Relaxed structures from a DFT study of a Si dangling bond (backed by three Si) near the interface of Al2O3 on Si(001)

They can include metastable forms and reference structures, such as a clean host or a free molecule. Learned potentials proposed many of the starting structures, and made any amorphous part.

A reaction's end (Al54H4O93Si104, charge +1, net moment 1 μB), relaxed in r2SCAN:
255
Lattice="10.8885 0 0 0 10.8885 0 0.0498 0.3116 31.9149" pbc="T T T"
O 1.444 4.258 0.062
O 4.027 7.117 0.139
Si 4.819 5.752 0.438
Si 8.363 2.6 0.533
Si 0.221 5.305 0.524
Si 5.986 10.462 0.481
Si 10.703 0.476 0.67
Si 2.529 3.174 0.698
Si 3.007 8.283 0.74
Si 7.775 8.858 0.688
H 6.261 6.254 1.044
Si 6.869 1.358 1.831
Si 1.358 6.974 1.817
Si 9.564 4.173 1.88
Si 9.537 9.743 1.914
Si 1.421 1.556 1.98
Si 4.307 9.698 1.997
Si 4.035 4.298 2.062
Si 7.041 7.173 2.093
Si 2.848 0.174 3.249
Si 5.54 2.846 3.172
Si 0.048 8.336 3.204
Si 10.889 2.869 3.338
Si 8.288 5.576 3.264
Si 2.673 5.689 3.343
Si 8.199 0.165 3.357
Si 5.498 8.321 3.436
Si 4.16 1.557 4.618
Si 6.855 4.232 4.583
Si 9.604 6.99 4.632
Si 1.429 9.695 4.576
Si 9.563 1.519 4.704
Si 1.371 4.256 4.672
Si 4.091 6.959 4.712
Si 6.892 9.677 4.738
Si 0.071 0.142 5.983
Si 5.493 0.184 6.019
Si 2.772 2.89 5.987
Si 8.196 2.903 6.011
Si 0.042 5.625 6.027
Si 5.492 5.575 5.982
Si 8.247 8.304 6.046
Si 2.748 8.355 6.013
Si 1.414 1.513 7.351
Si 6.854 1.536 7.385
Si 4.132 4.237 7.35
Si 9.56 4.259 7.371
Si 6.849 6.938 7.363
Si 1.413 6.982 7.383
Si 4.118 9.7 7.367
Si 9.613 9.686 7.367
Si 2.755 0.153 8.729
Si 8.24 0.158 8.715
Si 0.037 2.872 8.708
Si 5.479 2.896 8.723
Si 2.787 5.603 8.712
Si 8.208 5.601 8.74
Si 0.057 8.338 8.738
Si 5.486 8.32 8.709
Si 4.121 1.52 10.056
Si 9.576 1.516 10.109
Si 1.405 4.24 10.051
Si 6.85 4.238 10.091
Si 4.143 6.951 10.092
Si 9.568 6.992 10.074
Si 1.399 9.686 10.115
Si 6.871 9.677 10.059
Si 5.523 0.185 11.381
Si 2.745 2.855 11.403
Si 0.044 5.621 11.388
Si 2.763 8.3 11.44
Si 0.031 0.146 11.494
Si 8.179 2.863 11.459
Si 5.539 5.619 11.463
Si 8.212 8.328 11.458
Si 4.163 4.181 12.708
Si 9.541 4.297 12.726
Si 4.185 9.692 12.688
Si 1.405 1.525 12.825
Si 1.381 6.938 12.799
Si 6.832 1.486 12.853
Si 6.906 6.971 12.873
Si 9.522 9.686 12.869
Si 2.821 5.521 14.02
Si 10.843 2.945 14.071
Si 5.527 8.425 14.115
Si 2.853 10.993 14.073
Si 5.447 2.863 14.178
Si 8.272 5.574 14.245
Si 10.875 8.277 14.183
Si 8.15 0.148 14.291
Si 4.144 6.977 15.269
Si 1.443 4.193 15.376
Si 1.431 9.678 15.381
Si 9.496 1.661 15.531
Si 6.822 4.197 15.547
Si 4.099 1.472 15.567
Si 9.596 6.942 15.7
Si 6.764 9.681 15.729
Si 0.455 0.608 16.426
Si 2.159 2.283 16.578
Si 2.667 8.141 16.626
Si 5.678 5.904 16.653
Si 0.516 5.805 16.769
Si 7.95 2.728 17.048
Si 7.968 8.095 17.037
Si 5.589 0.428 17.099
O 1.569 7.018 17.174
O 6.847 6.898 17.299
O 6.962 1.382 17.51
H 4.876 5.363 17.766
O 3.602 8.725 17.793
H 0.137 0.316 17.852
O 2.205 2.35 18.239
O 0.427 5.029 18.209
O 8.515 8.751 18.401
O 8.286 3.349 18.475
O 5.193 0.366 18.734
Al 1.077 3.621 19.247
Al 1.617 0.844 19.283
O 1.508 10.02 19.265
Al 7.026 0.884 19.408
Al 3.744 8.265 19.45
O 8.787 0.611 19.595
O 2.521 4.671 19.567
O 5.447 7.621 19.581
O 0.351 2.048 19.681
Al 1.179 6.044 19.745
O 5.448 4.69 19.813
O 7.936 5.619 19.847
Al 8.653 9.64 19.933
Al 6.273 6.161 20.008
O 2.263 7.47 19.997
Al 7.624 3.783 20.14
O 10.704 7.201 20.083
O 6.586 2.291 20.313
Al 0.868 8.775 20.342
O 6.913 10.169 20.326
Al 4.442 11.082 20.418
O 2.897 1.035 20.504
Al 9.833 1.604 20.622
Al 3.924 4.421 20.55
O 0.312 4.671 20.582
Al 9.13 6.639 20.69
O 4.293 9.387 20.707
O 10.183 9.627 20.795
Al 6.038 8.701 20.968
O 8.089 8.112 21.078
O 9.076 3.139 21.154
O 4.144 3.031 21.608
O 6.117 6.621 21.765
O 5.227 0.726 21.925
O 10.61 0.929 22.042
O 6.935 4.055 22.044
O 3.418 5.49 21.982
Al 2.834 1.894 22.051
Al 5.857 2.494 22.053
Al 10.433 4.44 22.132
O 1.391 9.203 22.099
O 9.09 5.697 22.222
O 1.543 3.098 22.379
Al 10.659 10.029 22.506
Al 4.661 6.463 22.729
O 6.233 9.127 22.736
O 7.372 1.665 22.903
Al 8.215 8.443 22.88
Al 6.68 10.923 22.899
Al 8.332 3.113 22.962
Al 2.18 4.642 22.951
O 0.725 5.599 23.047
Al 7.231 5.575 23.08
O 10.005 8.3 23.166
O 2.19 0.876 23.318
O 3.993 7.957 23.253
O 8.364 10.214 23.254
O 10.078 3.175 23.436
Al 2.436 8.756 23.396
Al 0.443 1.819 23.484
O 5.288 2.726 23.946
Al 10.909 6.986 23.93
O 7.667 7.143 23.948
O 5.495 5.572 23.969
O 10.782 10.793 24.241
O 7.953 4.345 24.297
Al 4.992 9.166 24.265
O 2.992 4.146 24.42
O 5.74 10.815 24.49
O 1.472 7.827 24.563
Al 4.76 4.204 24.681
O 3.202 9.736 24.728
Al 9.163 10.466 24.831
Al 2.138 0.427 25.066
Al 5.076 1.411 25.059
O 1.038 2.048 25.276
O 10.256 6.161 25.347
Al 8.873 5.064 25.573
Al 7.414 7.675 25.631
O 5.727 8.288 25.641
O 3.45 1.565 25.674
O 8.579 9.032 25.702
Al 2.321 3.139 25.817
O 8.582 0.59 26.188
Al 2.017 8.445 26.174
O 7.73 6.098 26.439
O 1.445 10.221 26.434
O 5.884 1.997 26.534
O 4.501 4.336 26.461
O 1.834 4.88 26.569
O 3.482 7.431 26.73
O 9.871 4.23 26.8
Al 0.272 5.755 26.902
Al 3.386 5.698 27.002
Al 7.363 1.359 27.153
O 0.816 7.523 27.178
Al 5.197 8.109 27.403
Al 8.244 9.75 27.356
Al 4.729 2.837 27.635
O 2.745 2.865 27.697
O 7.259 8.295 27.685
Al 0.414 10.863 27.725
Al 9.678 2.976 27.967
O 9.951 9.724 27.97
O 7.973 2.638 28.152
Al 7.625 6.595 28.16
O 7.058 10.887 28.21
O 10.635 1.529 28.317
O 5.675 6.544 28.252
O 4.684 9.409 28.386
O 9.443 6.89 28.53
Al 10.66 8.131 28.482
O 0.506 5.232 28.675
O 4.434 1.342 28.759
Al 1.903 4.192 28.765
O 3.315 5.271 28.781
Al 2.707 1.539 28.929
O 5.622 3.745 28.905
O 1.795 10.941 28.933
Al 5.458 10.747 29.1
O 7.948 5.233 29.3
Al 4.994 5.354 29.315
Al 7.302 3.625 29.5
Al 9.812 5.41 29.605
O 9.891 3.511 29.667
O 1.658 2.717 29.862
O 0.564 8.573 29.905
Al 10.869 2.09 30.144
Al 1.394 9.947 30.37
O 5.696 10.921 30.832
O 0.397 0.454 31.027
O 5.346 5.441 30.988
O 7.525 3.181 31.145
O 10.276 6.008 31.169
H 3.424 2.885 31.549
O 2.603 9.636 31.52
O 9.787 2.014 31.89

A reaction's end (Al54H4O93Si104, charge +1, net moment 1 μB), relaxed in r2SCAN:
255
Lattice="10.8885 0 0 0 10.8885 0 0.0498 0.3116 31.9149" pbc="T T T"
O 1.451 4.245 0.035
O 4.03 7.094 0.107
Si 8.366 2.579 0.541
Si 0.235 5.295 0.518
Si 5.102 5.921 0.524
Si 6.003 10.427 0.483
Si 7.735 8.76 0.626
Si 10.692 0.438 0.671
Si 2.562 3.187 0.685
Si 3.038 8.257 0.708
Si 6.862 1.336 1.832
Si 1.378 6.962 1.798
Si 6.802 6.973 1.829
Si 1.429 1.549 1.947
Si 9.562 4.165 1.866
Si 9.489 9.694 1.872
Si 4.101 4.341 1.975
Si 4.31 9.679 1.992
Si 5.512 2.838 3.142
Si 2.839 0.156 3.223
Si 8.202 5.59 3.152
Si 0.03 8.314 3.164
Si 8.202 0.135 3.338
Si 0.005 2.855 3.312
Si 2.703 5.66 3.302
Si 5.54 8.267 3.364
Si 6.853 4.216 4.531
Si 1.415 9.674 4.538
Si 4.152 1.538 4.587
Si 1.379 4.247 4.632
Si 9.555 6.957 4.55
Si 9.563 1.5 4.669
Si 4.102 6.959 4.662
Si 6.878 9.641 4.696
Si 5.49 5.559 5.94
Si 0.069 0.124 5.955
Si 5.486 0.158 5.981
Si 2.768 2.876 5.958
Si 8.191 2.89 5.97
Si 0.017 5.613 5.965
Si 2.745 8.339 5.973
Si 8.244 8.283 6.006
Si 1.41 1.499 7.318
Si 6.848 1.52 7.34
Si 4.13 4.227 7.313
Si 9.556 4.245 7.329
Si 6.844 6.921 7.323
Si 1.395 6.967 7.328
Si 4.11 9.685 7.333
Si 9.606 9.667 7.33
Si 2.751 0.142 8.706
Si 8.233 0.145 8.683
Si 0.031 2.86 8.68
Si 5.476 2.882 8.692
Si 2.775 5.592 8.675
Si 8.203 5.588 8.71
Si 0.054 8.323 8.708
Si 5.482 8.304 8.681
Si 4.119 1.51 10.027
Si 1.401 4.229 10.018
Si 9.563 6.979 10.042
Si 6.865 9.666 10.027
Si 9.568 1.504 10.075
Si 6.845 4.224 10.059
Si 4.133 6.939 10.057
Si 1.393 9.674 10.085
Si 5.519 0.174 11.364
Si 2.742 2.848 11.386
Si 8.175 2.854 11.442
Si 0.041 5.608 11.368
Si 5.529 5.606 11.444
Si 2.761 8.292 11.422
Si 8.209 8.319 11.439
Si 0.024 0.137 11.474
Si 4.158 4.171 12.694
Si 9.537 4.287 12.704
Si 4.181 9.686 12.67
Si 1.399 1.517 12.8
Si 6.825 1.48 12.832
Si 1.376 6.93 12.774
Si 6.899 6.96 12.846
Si 9.515 9.683 12.848
Si 2.813 5.516 14.019
Si 10.835 2.935 14.066
Si 5.526 8.421 14.111
Si 2.851 10.99 14.066
Si 5.443 2.856 14.181
Si 8.269 5.565 14.233
Si 10.873 8.271 14.17
Si 8.142 0.143 14.285
Si 4.152 6.963 15.256
Si 1.439 4.177 15.367
Si 1.428 9.673 15.363
Si 9.489 1.651 15.524
Si 6.827 4.189 15.537
Si 4.092 1.466 15.566
Si 9.592 6.937 15.68
Si 6.758 9.683 15.723
Si 0.443 0.59 16.432
Si 2.147 2.271 16.591
Si 2.672 8.139 16.623
Si 5.68 5.896 16.658
Si 0.516 5.799 16.767
Si 7.969 8.095 17.041
Si 5.58 0.431 17.122
Si 7.947 2.722 17.064
O 1.57 7.015 17.139
O 6.846 6.899 17.281
O 6.953 1.383 17.518
H 4.888 5.346 17.773
O 3.601 8.719 17.791
H 0.112 0.288 17.85
O 2.199 2.348 18.246
O 0.43 5.035 18.204
O 8.523 8.751 18.396
O 8.291 3.355 18.48
O 5.175 0.375 18.747
Al 1.614 0.851 19.308
Al 1.049 3.629 19.267
O 1.507 10.028 19.265
Al 7.018 0.88 19.437
Al 3.75 8.261 19.455
O 8.778 0.609 19.607
O 2.493 4.668 19.602
O 5.452 7.621 19.579
O 0.334 2.048 19.675
O 5.41 4.708 19.82
Al 1.167 6.05 19.773
O 7.926 5.617 19.864
Al 8.649 9.629 19.944
Al 6.263 6.157 20.04
O 2.259 7.474 19.989
O 10.7 7.212 20.095
Al 7.641 3.78 20.166
O 6.581 2.303 20.318
O 6.906 10.15 20.311
Al 0.868 8.787 20.356
Al 4.427 11.085 20.446
O 2.885 1.045 20.532
Al 9.83 1.595 20.638
Al 3.905 4.43 20.582
O 0.258 4.686 20.572
Al 9.136 6.624 20.716
O 4.288 9.386 20.712
O 10.183 9.637 20.799
Al 6.035 8.694 20.987
O 8.097 8.108 21.091
O 9.076 3.128 21.171
O 4.136 3.035 21.631
O 6.106 6.644 21.779
O 5.243 0.728 21.929
O 10.629 0.931 22.044
O 3.414 5.506 22.003
Al 2.799 1.929 22.07
Al 5.853 2.502 22.075
O 6.934 4.065 22.052
O 1.391 9.217 22.109
Al 10.46 4.426 22.162
O 9.094 5.681 22.242
O 1.517 3.145 22.36
Al 10.649 10.035 22.519
O 6.233 9.141 22.747
Al 4.66 6.473 22.758
O 7.376 1.673 22.908
Al 8.217 8.448 22.898
Al 6.682 10.933 22.922
Al 8.334 3.121 22.982
Al 2.185 4.658 22.984
O 0.731 5.617 23.056
Al 7.235 5.576 23.109
O 10.008 8.307 23.177
O 8.37 10.223 23.248
O 2.174 0.917 23.346
O 3.992 7.968 23.269
Al 2.439 8.778 23.414
Al 0.419 1.79 23.538
O 10.077 3.163 23.46
O 5.303 2.732 23.967
O 5.498 5.568 23.981
Al 10.914 6.998 23.956
O 7.665 7.149 23.962
O 10.756 10.83 24.246
O 7.957 4.347 24.315
Al 4.992 9.185 24.284
O 3.003 4.124 24.425
O 5.756 10.832 24.512
O 1.474 7.853 24.58
Al 4.763 4.206 24.712
O 3.223 9.782 24.708
Al 9.142 10.491 24.843
Al 2.171 0.451 25.099
Al 5.091 1.427 25.096
O 1.048 2.056 25.315
O 10.258 6.161 25.36
Al 8.877 5.064 25.598
O 5.717 8.289 25.648
O 3.464 1.585 25.71
Al 7.407 7.681 25.653
O 8.56 9.052 25.699
Al 2.321 3.168 25.861
O 8.573 0.618 26.19
Al 2.003 8.437 26.21
O 7.724 6.097 26.447
O 1.451 10.221 26.434
O 4.498 4.347 26.487
O 1.854 4.92 26.543
O 5.89 2.027 26.566
O 9.879 4.228 26.816
O 3.476 7.44 26.759
Al 0.287 5.745 26.918
Al 3.394 5.706 27.064
Al 7.367 1.375 27.18
O 0.804 7.52 27.19
Al 5.19 8.112 27.418
Al 8.237 9.755 27.367
O 2.736 2.899 27.74
Al 4.732 2.866 27.677
O 7.259 8.29 27.679
Al 0.416 10.865 27.734
Al 9.681 2.981 27.995
O 9.948 9.725 27.96
O 7.971 2.651 28.181
Al 7.62 6.589 28.173
O 7.059 10.889 28.215
O 10.625 1.523 28.334
O 5.662 6.546 28.265
O 4.684 9.427 28.378
O 9.442 6.886 28.532
Al 10.647 8.132 28.49
O 0.523 5.225 28.686
O 4.435 1.355 28.771
O 3.321 5.284 28.848
Al 2.707 1.541 28.947
Al 1.914 4.195 28.883
O 1.802 10.939 28.93
O 5.605 3.777 28.957
Al 5.458 10.756 29.112
O 7.963 5.225 29.298
Al 5.007 5.401 29.413
Al 7.287 3.638 29.529
Al 9.816 5.409 29.616
O 9.911 3.514 29.688
O 1.654 2.69 29.903
O 0.569 8.573 29.898
Al 10.857 2.072 30.172
Al 1.406 9.94 30.37
O 5.705 10.918 30.834
O 0.392 0.426 31.027
O 5.527 5.553 31.034
O 7.53 3.159 31.154
O 10.287 6.016 31.169
H 8.207 8.692 31.158
H 3.439 2.873 31.531
O 2.623 9.628 31.504
O 9.783 1.984 31.886

A reaction's end (Al54H4O93Si104, charge +1, net moment 1 μB), relaxed in r2SCAN:
255
Lattice="10.8885 0 0 0 10.8885 0 0.0498 0.3116 31.9149" pbc="T T T"
O 1.308 4.125 0.11
O 3.906 7.086 0.129
O 9.47 1.52 0.233
Si 4.983 5.911 0.54
Si 5.891 10.421 0.514
Si 10.759 0.643 0.62
Si 8.211 2.562 0.629
Si 0.142 5.238 0.566
Si 7.555 8.698 0.74
Si 2.465 3.132 0.762
Si 2.919 8.248 0.757
H 10.255 10.081 1.012
Si 1.285 6.912 1.84
Si 6.7 1.334 1.885
Si 9.444 4.146 1.916
Si 6.668 6.901 1.911
Si 4.009 4.318 2.002
Si 4.214 9.649 2.031
Si 1.367 1.559 2.107
Si 9.216 9.415 2.159
Si 5.379 2.812 3.214
Si 8.098 5.546 3.226
Si 2.754 0.092 3.305
Si 2.623 5.633 3.346
Si 10.849 8.189 3.296
Si 8.089 0.166 3.391
Si 10.778 2.866 3.392
Si 5.441 8.255 3.421
Si 6.751 4.172 4.598
Si 1.321 9.626 4.62
Si 4.046 1.503 4.665
Si 9.481 1.482 4.744
Si 1.302 4.229 4.696
Si 4.015 6.927 4.719
Si 9.447 6.875 4.663
Si 6.796 9.616 4.75
Si 5.405 0.13 6.039
Si 10.871 0.094 6.016
Si 2.675 2.848 6.024
Si 8.098 2.858 6.035
Si 5.404 5.533 5.995
Si 2.664 8.296 6.039
Si 10.83 5.561 6.053
Si 8.158 8.258 6.068
Si 1.328 1.467 7.382
Si 6.768 1.484 7.406
Si 4.051 4.196 7.37
Si 9.476 4.196 7.401
Si 1.318 6.93 7.4
Si 6.762 6.889 7.383
Si 4.035 9.646 7.389
Si 9.527 9.635 7.392
Si 2.683 0.11 8.749
Si 8.161 0.114 8.736
Si 10.844 2.821 8.741
Si 5.403 2.857 8.74
Si 2.705 5.558 8.729
Si 5.408 8.273 8.732
Si 8.134 5.56 8.756
Si 10.871 8.297 8.759
Si 4.054 1.478 10.072
Si 9.503 1.465 10.135
Si 1.333 4.196 10.071
Si 6.782 4.195 10.107
Si 4.068 6.904 10.109
Si 9.498 6.949 10.091
Si 1.331 9.644 10.133
Si 6.798 9.632 10.078
Si 5.46 0.149 11.397
Si 2.683 2.816 11.417
Si 10.87 5.585 11.406
Si 8.116 2.825 11.477
Si 5.478 5.581 11.477
Si 2.7 8.261 11.456
Si 8.15 8.29 11.473
Si 10.86 10.994 11.515
Si 4.106 4.14 12.717
Si 9.483 4.258 12.74
Si 4.126 9.653 12.699
Si 1.353 1.486 12.84
Si 1.323 6.902 12.816
Si 6.778 1.446 12.868
Si 6.85 6.934 12.887
Si 9.467 9.643 12.886
Si 2.775 5.489 14.027
Si 10.8 2.915 14.079
Si 5.479 8.397 14.125
Si 2.804 10.955 14.089
Si 5.398 2.829 14.186
Si 10.826 8.244 14.203
Si 8.223 5.542 14.258
Si 8.106 11.002 14.305
Si 4.101 6.946 15.273
Si 1.403 4.163 15.382
Si 1.383 9.647 15.403
Si 9.463 1.629 15.536
Si 4.067 1.43 15.573
Si 6.772 4.166 15.551
Si 9.556 6.903 15.719
Si 6.726 9.643 15.741
Si 0.418 0.584 16.451
Si 2.135 2.255 16.576
Si 2.636 8.115 16.635
Si 5.634 5.875 16.658
Si 0.491 5.777 16.782
Si 7.927 2.714 17.037
Si 5.576 0.403 17.108
Si 7.932 8.06 17.052
O 1.544 6.992 17.206
O 6.814 6.851 17.326
O 6.95 1.364 17.511
H 4.814 5.346 17.764
O 3.6 8.709 17.775
H 0.103 0.303 17.878
O 2.229 2.339 18.235
O 0.424 5 18.222
O 8.491 8.733 18.407
O 8.277 3.349 18.455
O 5.201 0.345 18.747
Al 1.122 3.617 19.244
Al 1.648 0.844 19.283
O 1.559 10.019 19.254
Al 7.042 0.885 19.403
Al 3.77 8.284 19.439
O 2.574 4.678 19.523
O 5.477 7.654 19.548
O 8.807 0.614 19.583
O 0.382 2.051 19.679
Al 1.225 6.048 19.719
O 5.509 4.705 19.795
O 7.982 5.638 19.822
Al 6.32 6.193 19.942
Al 8.679 9.645 19.927
O 2.302 7.472 19.995
Al 7.637 3.801 20.12
O 10.745 7.203 20.059
O 6.61 2.296 20.306
Al 0.906 8.776 20.328
O 6.939 10.181 20.348
Al 4.467 11.077 20.428
O 2.93 1.042 20.499
Al 3.973 4.434 20.518
Al 9.854 1.616 20.606
O 0.399 4.675 20.599
Al 9.171 6.655 20.667
O 4.318 9.383 20.723
O 10.224 9.637 20.771
Al 6.068 8.693 20.972
O 9.106 3.158 21.128
O 8.141 8.127 21.071
O 4.186 3.047 21.582
O 6.159 6.665 21.712
O 5.25 0.742 21.931
O 10.639 0.943 22.025
Al 2.885 1.906 22.038
Al 5.895 2.513 22.038
O 6.976 4.078 22.023
O 3.467 5.5 21.954
Al 10.484 4.466 22.129
O 1.43 9.21 22.082
O 9.137 5.714 22.199
O 1.608 3.109 22.4
Al 10.701 10.047 22.486
Al 4.712 6.482 22.684
O 6.279 9.141 22.734
O 7.415 1.684 22.881
Al 8.376 3.134 22.934
Al 2.236 4.663 22.943
Al 8.273 8.462 22.865
Al 6.729 10.937 22.868
Al 7.288 5.599 23.05
O 0.778 5.617 23.052
O 4.046 7.963 23.237
O 10.059 8.32 23.154
O 8.418 10.236 23.215
O 2.217 0.865 23.274
O 10.123 3.188 23.413
Al 2.497 8.773 23.365
Al 0.488 1.826 23.465
O 5.346 2.767 23.92
O 5.562 5.607 23.919
Al 0.086 7.019 23.92
O 7.726 7.16 23.929
Al 5.053 9.187 24.246
O 10.82 10.822 24.229
O 8.01 4.374 24.276
O 3.061 4.203 24.43
O 5.819 10.837 24.48
O 1.538 7.855 24.551
Al 4.842 4.251 24.659
O 3.276 9.76 24.682
Al 9.195 10.504 24.8
Al 2.22 0.434 25.015
Al 5.162 1.443 25.029
O 1.109 2.062 25.25
O 10.321 6.2 25.34
Al 8.927 5.106 25.55
O 3.522 1.567 25.588
Al 7.469 7.703 25.609
O 5.786 8.314 25.627
O 8.625 9.065 25.667
Al 2.414 3.126 25.769
O 8.606 0.621 26.161
Al 2.09 8.468 26.158
O 4.648 4.433 26.434
O 7.79 6.136 26.428
O 1.548 10.243 26.406
O 5.958 2.063 26.501
O 1.921 4.91 26.633
O 3.557 7.483 26.715
O 9.917 4.278 26.784
Al 0.326 5.806 26.899
Al 3.519 5.756 26.988
Al 7.41 1.392 27.151
O 0.877 7.57 27.175
Al 8.298 9.796 27.316
Al 5.284 8.162 27.402
O 2.925 2.904 27.59
Al 4.863 2.95 27.619
Al 0.496 10.909 27.648
O 7.324 8.337 27.663
Al 9.698 3.032 27.945
O 10.016 9.793 27.894
O 10.744 1.612 28.164
O 8.009 2.665 28.169
Al 7.69 6.63 28.154
O 7.126 10.919 28.21
O 5.751 6.601 28.273
O 4.742 9.465 28.364
O 9.5 6.949 28.536
Al 10.699 8.202 28.454
Al 2.003 4.286 28.601
O 4.581 1.406 28.733
O 0.55 5.268 28.664
Al 2.864 1.601 28.835
O 3.41 5.345 28.761
O 5.678 3.842 28.936
O 1.857 11.053 28.912
Al 5.534 10.78 29.106
O 8.051 5.233 29.263
Al 5.059 5.455 29.396
Al 7.344 3.659 29.531
Al 9.878 5.443 29.604
O 1.834 2.823 29.711
O 9.986 3.484 29.674
Al 0.221 2.152 29.897
O 0.557 8.731 29.872
Al 1.427 10.069 30.355
O 5.665 10.908 30.851
O 0.45 0.687 30.971
O 5.478 5.597 31.046
O 7.517 3.19 31.164
O 10.279 6.018 31.182
H 3.273 2.725 31.62
O 2.501 9.679 31.601
